First-principles data

compound; symmetry; case; method; electronic density of states near the Fermi level (within about 0.4 eV) [states/eV per atom]
Ni5CuSe8; F-43m; Ni-site Sn (4-fold site), 5% Sn-doped; r2SCAN+rVV10; 0.616
Pd3Au2In2Sn; R3m; Pt substituting for Pd (next to 4 Au, 4 In and 3 Pd), 8.33% Pt; HSE12s; 0.276
beta-molybdenum diboride; -; -; DFT (PBEsol); 0.290
RhMnNb6; Pm-3; neutral Rh monovacancy, 32 atoms/cell; OFR2; 1.052